formula, system, theory, remark, result
adsorbed W(CO)6 on the distorted bare c-TaN(100) surface, "non-dissociative adsorption, θ = 0.65 nm⁻²", rev-vdW-DF2, "the thin slab distorts; the surface is metastable, as it has a lower form", shortest adsorbate–surface C–Ta distance 2.07 Å
amorphous 5:1:6 indium-gallium-zinc oxide, "O atom (bonded to 2 In and 2 Zn; 2.75 Å from the defect) at interstitial H (charge -1; as a hydroxyl; nearest metals In at 2.6 Å, In at 2.7 Å, In at 2.7 Å, Zn at 2.8 Å and Ga at 2.9 Å)", DFT (r2SCAN), "such values missed their lab check; a learned potential made the glass; metals trap two of the electrons, and in HSE06 such forms are almost never as stable as charge +1; includes a lasting rearrangement of the glass", ¹⁷O NMR quadrupolar coupling parameter C_Q 1.85 MHz; electric field gradient asymmetry parameter 0.77